hexagonal MoTe2 [P-6m2] by mBEEF → calculated VBM–CBM gap 1.0 eV [experiment: MoTe2 (2H): band gap = 1.0 eV (approximate value)]